Calculated properties

Q: What does PBE give for SrPbPI [Pmm2]?
A: The mass per unit volume is 4.138 g cm⁻³, the average distance from each atom to its closest neighbor is 2.908 angstrom, the a-axis length is 4.336 angstrom, the cell parameter along the b axis is 4.973 angstrom, the c-axis length is 8.426 angstrom and the mean bond length between the Sr site and its 4 nearest neighbours is 3.077 angstrom.

Task: estimate the PBEsol result for the titanium vanadium oxide TiV₃O₈ [P2/m] (+1% (001) biaxial strain).
Answer: magnetic moment per atom 0.2 μB per atom

Q: What does SevenNet-0 (machine-learned potential) give for the hafnium zirconium niobium oxide HfZrNb₂O₈ [P-4m2]?
A: The average volume per atom is 11 Å^3/atom.

Task: estimate the PBE result for the strontium titanium ruthenium oxide Sr₂TiRuO₆ [P4/mmm].
Answer: average volume per atom 12 Å^3/atom

Q: What does PBEsol give for Sn2SiGeO8 [Immm]?
A: The calculated Eg is 1.4 eV.

Q: What does rigid-ion Morse (force field) give for the magnesium zinc oxide Mg₃ZnO₄ [Cmmm] ([010] axis strained by -2.4%, remaining dimensions unchanged)?
A: The energy relative to the unstrained structure is 5.704 meV/atom and the σ (uniaxial, tension positive) is -8.566 GPa.

Q: What does PET-MAD-S 1.6 (machine-learned potential) give for Cu₄SbAs [P4mm] (+2.25% (001) biaxial strain, out-of-plane dimension fixed)?
A: The energy relative to the unstrained structure is 9.746 meV/atom and the mean biaxial stress (tension positive) is 4.338 GPa.

Task: estimate the PBE result for In [Pm-3m].
Answer: electronic density of states near the Fermi level (within about 0.2 eV) 0.571 states/eV per atom and ⟨vF⟩ 12.92 10⁵ m/s